Calculated properties

1. amorphous HfO<sub>2</sub> with 6.7 OH per nm², recoil ejection of OH from the surface, kick along the outward normal to the group OH as a whole, which has 2 O-Hf bonds to the surface and whose O lies 1.41 Å below the highest atom, 1.19 nm² cell at 0 K, one trajectory after a recoil of 8.147 eV: r²SCAN molecular dynamics (remark: a learned potential made the glass) maximum magnitude of the restoring force acting on the outgoing OH 3.66 eV/Å, height gain of the OH at peak restoring force 0.71 Å, outgoing polar angle θ<sub>out</sub> of OH at the point of escape 11 degrees, surface-parallel component of the OH translational energy at escape 0.04 eV, kinetic part of the OH rovibrational energy at escape 0.06 eV, slab kinetic energy at the moment of OH escape 0.63 eV